DFT results

Compound, Case, Method, Remark, "Core-level Ir 4f7/2 binding energy (from the Fermi level, calibrated to one measured line) [eV]", Core-level Ir 4f7/2 binding-energy shift (relative to the substrate's own line) [eV]
pristine iridium (111) substrate, "surface Ir atom (bonded to 9 Ir, and to Cl of the adsorbate; level with the adsorbate-free surface's top heavy atom; one of 4 alike) beside reacted SiCl4 (split into Cl3Si (on Ir) and Cl (on Ir)), surface concentration Γ = 0.98 nm⁻²", RPBE ΔSCF on r²SCAN+rVV10 geometries, "its lab check passed, but had no case like this; other products may be lower", 60.45, -0.36